[PBEsol] tetragonal Cs2SbOF5 in I4mm, No. 107: bulk modulus = 14 GPa